Simulation summary

When bcc tungsten is calculated with r2SCAN meta-GGA, the average DOS within approximately ±0.2 eV of the Fermi level is 0.392 states/eV per atom, the Fermi velocity averaged over the Fermi surface is 8.519 10⁵ m/s and the energy relative to fcc is -556.8 meV/atom.